Calculated properties

short-circuited TiN(111)/Hf0.5Zr0.5O2(001)/TiN(111) capacitor with a polar Pca2_1 film and Ti-terminated electrodes, 8 cation planes thick, ordered alloy, rock-salt TiN strained to fit the film, abrupt single-domain model, polarization counted from cubic fluorite, polarized from bottom to top, with one added H atom between cation planes 1 and 2 from the bottom, one per 79 Å², neutral cell, planes counted from the interface that the polarization points away from | r2SCAN+rVV10 (remark: not checked against measurements; the defect may be spread over several sites; the film became distorted at an interface) | energy shift of the bands in cation layer 1 upon defect formation (EF set to zero): 0.10 eV | energy shift of the bands in cation layer 2 upon defect formation (EF set to zero): 0.00 eV | energy shift of the bands in cation layer 3 upon defect formation (EF set to zero): 0.05 eV | energy shift of the bands in cation layer 4 upon defect formation (EF set to zero): 0.04 eV | energy shift of the bands in cation layer 5 upon defect formation (EF set to zero): 0.03 eV | energy shift of the bands in cation layer 6 upon defect formation (EF set to zero): 0.01 eV
ferroelectric orthorhombic (Pca2_1) Hf0.5Zr0.5O2(111) sandwiched between short-circuited Ir(111) electrodes, 6 cation planes thick, ordered alloy, fcc Ir strained to fit the film, abrupt single-domain model, polarization counted from cubic fluorite, polarized from bottom to top, with one O vacancy just above cation plane 5 from the bottom (by its place in the cubic fluorite), on a site that is fourfold in the bulk, one per 45 Å², neutral cell, planes counted from the interface that the polarization points away from | r2SCAN+rVV10 (remark: not checked against measurements) | energy shift of the bands in cation layer 1 upon defect formation (EF set to zero): -0.12 eV | energy shift of the bands in cation layer 2 upon defect formation (EF set to zero): -0.29 eV | energy shift of the bands in cation layer 3 upon defect formation (EF set to zero): -0.53 eV | energy shift of the bands in cation layer 4 upon defect formation (EF set to zero): -0.79 eV | energy shift of the bands in cation layer 5 upon defect formation (EF set to zero): -0.62 eV | energy shift of the bands in cation layer 6 upon defect formation (EF set to zero): -0.30 eV
TiN/Al0.67Sc0.33N/TiN stack in short circuit ((0001)-oriented wurtzite film, Ti-terminated (111) electrodes), 8 cation planes thick, ordered alloy with zigzag chains of the rarer cation, rock-salt TiN strained to fit the film, abrupt single-domain model, polarized from bottom to top, with one added N atom in the bottom electrode, one per 55 Å², neutral cell, planes counted from the interface that the polarization points away from | r2SCAN+rVV10 (remark: not checked against measurements; the electrode is strained by up to 5.6%; an electrode reconstructed; the added atom left the layer that it was put in) | energy shift of the bands in cation layer 1 upon defect formation (EF set to zero): -0.01 eV | energy shift of the bands in cation layer 2 upon defect formation (EF set to zero): 0.00 eV | energy shift of the bands in cation layer 3 upon defect formation (EF set to zero): 0.00 eV | energy shift of the bands in cation layer 4 upon defect formation (EF set to zero): 0.01 eV | energy shift of the bands in cation layer 5 upon defect formation (EF set to zero): 0.01 eV | energy shift of the bands in cation layer 6 upon defect formation (EF set to zero): 0.00 eV
a shorted capacitor of polar (Pca21) Hf0.5Zr0.5O2 (001) between W(110) electrodes, 8 cation planes thick, ordered alloy, bcc W strained to fit the film, abrupt single-domain model, polarization counted from cubic fluorite, polarized from bottom to top, with one added O atom between cation planes 2 and 3 from the bottom, one per 79 Å², neutral cell, planes counted from the interface that the polarization points away from | r2SCAN+rVV10 (remark: not checked against measurements; the added atom left the layer that it was put in) | energy shift of the bands in cation layer 1 upon defect formation (EF set to zero): 0.39 eV | energy shift of the bands in cation layer 2 upon defect formation (EF set to zero): 0.55 eV | energy shift of the bands in cation layer 3 upon defect formation (EF set to zero): 0.59 eV | energy shift of the bands in cation layer 4 upon defect formation (EF set to zero): 0.58 eV | energy shift of the bands in cation layer 5 upon defect formation (EF set to zero): 0.45 eV | energy shift of the bands in cation layer 6 upon defect formation (EF set to zero): 0.32 eV